| Crystal | Symmetry | Functional | Density ρ [g cm⁻³] | E_hull (compound itself excluded from the hull) [meV/atom] | Cohesive energy Ec [eV/atom] | Electronic DOS g(EF) [per eV per atom] |
|---|---|---|---|---|---|---|
| Bi2AuLa | P4/nmm | r²SCAN+rVV10 | 11.32 | 54 | 4.02 | 0.37 |
| Ba11Sb10 | Immm | r²SCAN+rVV10 | 5.50 | 0 | 3.76 | 0.03 |